{"compound": "BaMgZn2Al2", "space_group": "P-3m1", "system": "neutral Zn interstitial, 24-atom cell, from the pure elements", "method": "HSE", "remark": "doubtful: it includes the strain energy of another functional's geometry", "defect formation enthalpy ΔH_f [eV]": 0.8}
{"compound": "orthorhombic YCu3Al2", "space_group": "Cmmm", "system": "Y_Cu^0 (12-fold site), vs. pure elements, 36 atoms/cell", "method": "r²SCAN", "defect formation enthalpy ΔH_f [eV]": 2.5}
{"compound": "orthorhombic VW4Si10", "space_group": "Fmmm", "system": "Vac_Si^0 (next to 5 Si, 1 V and 4 W), vs. pure elements, 45 atoms/cell", "method": "r²SCAN", "defect formation enthalpy ΔH_f [eV]": 2.8}
{"compound": "spinel cadmium indate", "system": "Zn_i^0, vs. pure elements, 28 atoms/cell", "method": "PET-OMat-S (machine-learned potential)", "defect formation enthalpy ΔH_f [eV]": 2.4}